Calculations on TiCoPd$_{3}$Si$_{10}$ [R3m, No. 160] with AM05 yield a near-Fermi-level density of states (DOS, window half-width ≈ 0.4 eV) of 0.417 states/eV per atom.
With WC, we obtain for Cu$_{3}$Co [Imm2, No. 44] a V/N of 11 Å^3/atom.